First-principles data

When an O atom (bonded to 1 In, 1 Ga and 2 Zn; 3.05 Å from the defect) at interstitial H (charge -1; as H on metal; nearest metals Zn at 1.9 Å, In at 1.9 Å, Ga at 2.6 Å, In at 2.8 Å and Zn at 2.8 Å) in a-In–Ga–Zn–O with cation ratio In:Ga:Zn = 1:3:2 is calculated with r2SCAN meta-GGA (remark: not checked against measurements; a learned potential made the glass; usually not the lowest form at this charge; includes a lasting rearrangement of the glass; without the cell's charged background, about 0.2 eV higher per unit of positive charge; with the core hole its sign may differ), the O 1s binding energy shift without final-state effects, relative to the O average in the defect-free film is 0.08 eV and the initial-state O 1s core-level binding energy shift relative to the same atom in the defect-free structure is 0.00 eV.